compound, space group, functional, net magnetization [Bohr magnetons per atom]
CoCrSb, Pnma, r²SCAN, 0.45
CuNi2Rh3, "P3m1, trigonal", LDA, 0.30